First-principles data

[MACE-MPA-0 (machine-learned potential)] Ti₄CuAl [P4/mmm], -0.75% (110) biaxial strain: energy difference ΔE with respect to the unstrained lattice = 0.709 meV atom⁻¹, half-trace of the in-plane stress tensor (compression negative) = -0.970 GPa
[GGA-PBEsol] Cd₃Zn₅Se₄Te₄ [R3m], -1.5% uniaxial strain parallel to [0001]: energy difference ΔE with respect to the unstrained lattice = 1.505 meV atom⁻¹, applied uniaxial stress (σ > 0 for tension) = -1.113 GPa
[PET-OMat-S (machine-learned potential)] Hg₅SeTe₄ [I4̄m2], shear strain of +3.6% between the [001] and [110] directions: energy difference ΔE with respect to the unstrained lattice = 3.002 meV atom⁻¹, shear stress = 0.737 GPa
[WC] Mg2FeH6 [Fm-3m], +4.5% shear strain between [110] and [001]: energy difference ΔE with respect to the unstrained lattice = 2.820 meV atom⁻¹, shear stress = 2.812 GPa
[SevenNet-0 (machine-learned potential)] CuMnO2 [P-1], +2% biaxial strain in the (001) plane: energy difference ΔE with respect to the unstrained lattice = 4.080 meV atom⁻¹, half-trace of the in-plane stress tensor (compression negative) = 2.587 GPa
[MACE-MPA-0+D3(BJ) (machine-learned potential)] Ba2YNbO6 [Fm-3m], +1% uniaxial strain along [111], other dimensions held: energy difference ΔE with respect to the unstrained lattice = 1.038 meV atom⁻¹, applied uniaxial stress (σ > 0 for tension) = 2.133 GPa
[MACE-MPA-0 (machine-learned potential)] CuCrO₂ [P6₃/mmc], +1.5% (0001) biaxial strain: energy difference ΔE with respect to the unstrained lattice = 3.627 meV atom⁻¹, half-trace of the in-plane stress tensor (compression negative) = 3.298 GPa
[PET-OMat-S (machine-learned potential)] Ti₄N₅ [I4/m], shear strain of +3.6% between the [110] and [001] directions: energy difference ΔE with respect to the unstrained lattice = 7.089 meV atom⁻¹, shear stress = 6.022 GPa